DFT results

Q: What does PBEsol give for the band of the Si-Si stretch of SiH2 bonded to C and Si (mixed with the motion of the slab's own bonds; one mode per cell) at the reacting site after the step SiH3CH3(g) → SiH2CH3* + H* (at an adatom and the nearest rest atom (bare Si and bare Si)) on clean Si(111)-2×2 with adatoms (slab model with a cell area of 1.5 nm²) (remark: the product may have lower forms)?
A: The mean bond length ⟨r⟩ of the stretching bonds is 2.354 Å.

Task: estimate the rev-vdW-DF2 result for the band of the symmetric Si-C stretch of CH3 bonded to Si (mixed with the bend of NH bonded to two Si; one mode per cell) at the reacting site after the step N-H* + SiMe3(NMe2) → N-SiMe3* + HNMe2 on α-cristobalite SiO2(101) with 4.9 NH2 per nm² (1.6 nm² cell) (remark: one of several forms of this termination; the product may have lower forms).
Answer: mean bond length ⟨r⟩ of the stretching bonds 1.881 Å